First-principles data

With r2SCAN+rVV10, we obtain for a surface Ga atom (bonded to 3 O, and to Cl of the adsorbate; 0.2 Å below the adsorbate-free surface's top heavy atom) beside intact adsorbed HfCl4 on clean β-Ga2O3(010) surface (coverage 0.73 per nm²) (remark: the surface is metastable, as it has a lower form; at best metastable, as a reacted form is lower; a bond of the surface opens) a minimum bond distance r_min(Ga–O) of 1.75 Å, a longest Ga-O bond distance of 1.86 Å and a bond length between surface Ga and adsorbate Cl of 2.42 Å.